First-principles data

## H-covered Si(001)-2×1, with one C atom just under the site, reaction Ge2H6(g) + H* → GeH3* + GeH4(g) (exchange with a surface group; the molecule's Ge atom gives one of its own H atoms to the leaving group, and takes the surface's) at a surface Si atom, 2.36 nm² cell
transition-state theory on ωB97M-V//r2SCAN+rVV10 results
remark: not checked against measurements
common logarithm of the barrier-crossing frequency per free site, in s⁻¹, from the gas at 1 Torr and 400 °C: -6.9
common logarithm of the barrier-crossing frequency per free site, in s⁻¹, from the gas at 1 Torr and 600 °C: -4.5
common logarithm of the barrier-crossing frequency per free site, in s⁻¹, from the gas at 1 Torr and 800 °C: -3.0
common logarithm of the barrier-crossing frequency per free site, in s⁻¹, from the gas at 1 Torr and 1000 °C: -1.9
log10(k/s⁻¹) from the adsorbed state at 400 °C: 0.9
log10(k/s⁻¹) from the adsorbed state at 600 °C: 3.8

## amorphous SiO2 with 4.1 OH per nm², etch step (*O)3Si(OH) + HBr(g) → (*O)3SiBr + H2O(g) (HBr replacing OH), at a site where one Si atom starts bonded to O at 1.59, O at 1.61, O at 1.64, O at 1.65 Å, 1.45 nm² cell
transition-state theory on r2SCAN+rVV10 results
remark: this method missed its lab check on barriers; a lower path may exist; one patch of a glass that a learned potential made; one site of one small amorphous model; the surface is metastable, as it has a lower form
log10 of the gas-surface reaction rate per open site in s⁻¹ at 1 Torr and 25 °C, gas phase as the initial state: -15.6
log10 of the gas-surface reaction rate per open site in s⁻¹ at 1 Torr and 250 °C, gas phase as the initial state: -7.7
log10 of the gas-surface reaction rate per open site in s⁻¹ at 1 Torr and 600 °C, gas phase as the initial state: -3.5
log10(k/s⁻¹) from the adsorbed state at 25 °C: -13.1
log10(k/s⁻¹) from the adsorbed state at 250 °C: -1.9
log10(k/s⁻¹) from the adsorbed state at 600 °C: 4.1

## (2×1)-reconstructed Si0.5Ge0.5(100) surface with each dimer atom terminated by one hydrogen atom, etch step (*Si)2Si(OH)2 + H2O(g) → (*Si)Si(OH)3 + *SiH (H2O breaking the Si-Si back bond; once the site has reacted with 1 H2O), initial coordination shell of Si: two O at 1.64 and 1.65 Å, two Si at 2.36 and 2.36 Å, rupture of the 2.36 Å bond, supercell area 1.22 nm²
transition-state theory on HSE06-D3(BJ)//r2SCAN+rVV10 with a CCSD(T) cluster correction results
remark: r2SCAN+rVV10 missed its lab check on barriers; one random arrangement of the alloy
log10 of the elementary-step rate per free surface site in s⁻¹ from the gas at p = 1 Torr and T = 25 °C: -15.3
log10 of the elementary-step rate per free surface site in s⁻¹ from the gas at p = 1 Torr and T = 250 °C: -8.1
log10 of the elementary-step rate per free surface site in s⁻¹ from the gas at p = 1 Torr and T = 600 °C: -4.2
log10(k/s⁻¹) for barrier crossing from the adsorbed state at 25 °C: -12.1
log10(k/s⁻¹) for barrier crossing from the adsorbed state at 250 °C: -1.9
log10(k/s⁻¹) for barrier crossing from the adsorbed state at 600 °C: 3.4

## β-Si3N4(0001) with 6.0 NH2 and 6.0 NH per nm², reaction N-AlCl2* + NH3 → N-AlCl(NH2)* + HCl (co-reactant's ligand exchange; following N-H* + AlCl3 → N-AlCl2* + HCl; the grafted Al is bonded to one N and two NH2 of the surface), 1.50 nm² cell
transition-state theory on ωB97M-V//r2SCAN+rVV10 results
remark: r2SCAN+rVV10 missed its lab check on barriers; the products lie above the transition state
common logarithm of the barrier-crossing frequency per free site, in s⁻¹, from the gas at 1 Torr and 100 °C: -3.3
common logarithm of the barrier-crossing frequency per free site, in s⁻¹, from the gas at 1 Torr and 200 °C: -2.1
common logarithm of the barrier-crossing frequency per free site, in s⁻¹, from the gas at 1 Torr and 300 °C: -1.3
common logarithm of the barrier-crossing frequency per free site, in s⁻¹, from the gas at 1 Torr and 400 °C: -0.7
decadic logarithm of the kinetic constant in 1/s for an intermediate crossing the barrier at 100 °C: 2.0
decadic logarithm of the kinetic constant in 1/s for an intermediate crossing the barrier at 200 °C: 4.2

## adsorbate-free m-HfO2(001), etch step CCl4(g) → CCl3 (near the surface, with no covalent bond to it) + Cl (on 2 Hf), where the CCl3 is held as a cation (CCl4 breaking its C-Cl bond), surface unit cell of 1.06 nm²
transition-state theory on HSE06-D3(BJ)//r2SCAN+rVV10 results
remark: not checked against measurements; the surface is metastable, as it has a lower form
log10 of the gas-surface reaction rate per open site in s⁻¹ at 1 Torr and 25 °C, gas phase as the initial state: -1.1
log10 of the gas-surface reaction rate per open site in s⁻¹ at 1 Torr and 250 °C, gas phase as the initial state: 0.2
log10 of the gas-surface reaction rate per open site in s⁻¹ at 1 Torr and 600 °C, gas phase as the initial state: 1.0
log10(k/s⁻¹) from the adsorbed state at 25 °C: -0.6
log10(k/s⁻¹) from the adsorbed state at 250 °C: 5.1
log10(k/s⁻¹) from the adsorbed state at 600 °C: 8.1

## Si(111), with one H on each top Si atom, etch step (*Si)SiH2(OH) + HCl(g) → *SiH + SiH2Cl(OH)(g) (HCl breaking the last Si-Si back bond), 1.15 nm² cell
transition-state theory on RPBE//r2SCAN+rVV10 results
remark: r2SCAN+rVV10 missed its lab check on barriers
log10 of the elementary-step rate per free surface site in s⁻¹ from the gas at p = 1 Torr and T = 25 °C: -24.2
log10 of the elementary-step rate per free surface site in s⁻¹ from the gas at p = 1 Torr and T = 250 °C: -12.9
log10 of the elementary-step rate per free surface site in s⁻¹ from the gas at p = 1 Torr and T = 600 °C: -6.8

## GaN(0001) surface with hydrogen adatoms, reaction GaCH3(g) + H* → GaH(CH3)* (insertion in a surface bond) at a surface Ga atom, 0.75 ML H coverage, 1.05 nm² surface cell
transition-state theory on ωB97M-V//r2SCAN+rVV10 results
remark: not checked against measurements
common logarithm of the barrier-crossing frequency per free site, in s⁻¹, from the gas at 1 Torr and 700 °C: 3.7
common logarithm of the barrier-crossing frequency per free site, in s⁻¹, from the gas at 1 Torr and 900 °C: 3.4
common logarithm of the barrier-crossing frequency per free site, in s⁻¹, from the gas at 1 Torr and 1100 °C: 3.3
log10(k/s⁻¹) from the adsorbed state at 700 °C: 4.2
log10(k/s⁻¹) from the adsorbed state at 900 °C: 5.7
log10(k/s⁻¹) from the adsorbed state at 1100 °C: 6.8

## H-terminated Ge(110) except at the reaction site, reaction SiH2Cl2(g) → SiH2Cl* + Cl* (dissociative adsorption) at two bonded surface atoms (bare Ge and bare Ge), surface cell area 1.36 nm²
transition-state theory on HSE06-D3(BJ)//r2SCAN+rVV10 with a ωB97M-V cluster correction results
remark: r2SCAN+rVV10 missed its lab check on barriers
common logarithm of the barrier-crossing frequency per free site, in s⁻¹, from the gas at 1 Torr and 300 °C: -0.1
common logarithm of the barrier-crossing frequency per free site, in s⁻¹, from the gas at 1 Torr and 400 °C: 0.1
common logarithm of the barrier-crossing frequency per free site, in s⁻¹, from the gas at 1 Torr and 500 °C: 0.2
log10(k/s⁻¹) from the adsorbed state at 300 °C: 7.0
log10(k/s⁻¹) from the adsorbed state at 400 °C: 7.6
log10(k/s⁻¹) from the adsorbed state at 500 °C: 8.1

## HfF4(100) with one added HfF4 unit, ligand transfer F* + HCl → Cl* + HF, which hands Cl to the added Hf atom (originally bonded to 6 F), surface unit cell of 1.52 nm²
transition-state theory on HSE06-D3(BJ)//r2SCAN+rVV10 results
remark: r2SCAN+rVV10 missed its lab check on barriers; the products lie above the transition state
log10 of the gas-surface reaction rate per open site in s⁻¹ at 1 Torr and 150 °C, gas phase as the initial state: 3.4
log10 of the gas-surface reaction rate per open site in s⁻¹ at 1 Torr and 250 °C, gas phase as the initial state: 3.2
log10 of the gas-surface reaction rate per open site in s⁻¹ at 1 Torr and 350 °C, gas phase as the initial state: 3.0
log10(k/s⁻¹) from the adsorbed state at 150 °C: 7.9
log10(k/s⁻¹) from the adsorbed state at 250 °C: 8.8
log10(k/s⁻¹) from the adsorbed state at 350 °C: 9.5

## monolayer WS2, etch step ClF3(g) → ClF2 (near the surface, with no covalent bond to it) + F (on 1 S), where the ClF2 is held as an anion (ClF3 breaking its Cl-F bond), 1.39 nm² supercell
transition-state theory on HSE06-D3(BJ)//r2SCAN+rVV10 results
remark: not checked against measurements
log10 of the elementary-step rate per free surface site in s⁻¹ from the gas at p = 1 Torr and T = 25 °C: -6.0
log10 of the elementary-step rate per free surface site in s⁻¹ from the gas at p = 1 Torr and T = 250 °C: -2.5
log10 of the elementary-step rate per free surface site in s⁻¹ from the gas at p = 1 Torr and T = 600 °C: -0.4
log10(k/s⁻¹) for barrier crossing from the adsorbed state at 25 °C: 0.1
log10(k/s⁻¹) for barrier crossing from the adsorbed state at 250 °C: 5.6
log10(k/s⁻¹) for barrier crossing from the adsorbed state at 600 °C: 8.6

## clean Si(001)-(2×1) with one subsurface Ga atom just below the reaction site, reaction Si2H6(g) → Si2H5* + H* (dissociative adsorption) at the two atoms of one dimer (bare Si and bare Si), surface cell area 2.36 nm²
transition-state theory on HSE06-D3(BJ)//r2SCAN+rVV10 results
remark: r2SCAN+rVV10 missed its lab check on barriers
common logarithm of the barrier-crossing frequency per free site, in s⁻¹, from the gas at 1 Torr and 600 °C: 4.5
common logarithm of the barrier-crossing frequency per free site, in s⁻¹, from the gas at 1 Torr and 800 °C: 3.9
common logarithm of the barrier-crossing frequency per free site, in s⁻¹, from the gas at 1 Torr and 1000 °C: 3.5
log10(k/s⁻¹) from the adsorbed state at 400 °C: 11.1
log10(k/s⁻¹) from the adsorbed state at 600 °C: 11.4
log10(k/s⁻¹) from the adsorbed state at 800 °C: 11.5